First-principles data

We ran rVV10 on C5H8N4O4 (Cc) (at 6 GPa) and found that its hole mass (harmonic mean over directions) is 2.263 m_e.
We ran DFT (PBEsol) on Pd2CuSn (Pmmm) (at 4 GPa) and found that its density of states within about 0.4 eV of the Fermi level is 0.453 states/eV per atom and its enthalpy relative to the P4/mmm structure is 29.67 meV/atom.
When Fe5CoRh2 (P4/mmm) is calculated with DFT (PBEsol), the energy relative to the I4/mmm order is -6.200 meV/atom, the Poisson's ratio (Hill average) is 0.305, the longitudinal speed of sound in a polycrystal is 6.106 km/s, the transverse speed of sound in a polycrystal is 3.236 km/s and the elastic Debye temperature is 468.6 K.
When Sn2HgS3 (I4/mmm) is calculated with SCAN+rVV10, the volume is 22.9 Å³/atom.
We ran PET-OMat-S (machine-learned potential) on KNaMnH6 (P4/nmm) and found that its highest zone-centre vibration of the computed cell is 1756 cm⁻¹ and its energy relative to the F-43m order is -10.23 meV/atom.
We ran DFT (PBEsol) on FeRh2Ge (Fm-3m) (on the lattice of FeCo2Ge) (remark: doubtful) and found that its density of states within about 0.2 eV of the Fermi level is 1.191 states/eV per atom.
We ran v2-sregTM on La4NiPt3Sn2 (Cm) ((010) plane strained biaxially by +1%) and found that its theoretical band gap is 0.00 eV.
We ran HSE06 hybrid DFT on Mg2PbZnTe4 (Pm) and found that its energy of formation is -0.68 eV/atom.